1. GaIn3Cu4O8 (space group P2/m, monoclinic): HSE06 hybrid DFT theoretical largest spacing between adjacent energy levels near the Fermi level 1.786 eV, theoretical highest occupied to lowest unoccupied eigenvalue gap 1.786 eV
2. TiLaGe(100) surface (space group P4/nmm, tetragonal), thickness t = 4.1 Å: PBEsol+SOC surface energy γ 1.33 J m⁻²
3. Sn2Cu4Be2PS7 (space group Ima2, orthorhombic), middle pair: PBEsol+D3(BJ) theoretical highest occupied to lowest unoccupied eigenvalue gap 0.000 eV
4. Zn6PdCo (space group P4/mmm, tetragonal): r²SCAN+rVV10 density of states within about 0.4 eV of the Fermi energy 0.472 states/eV per atom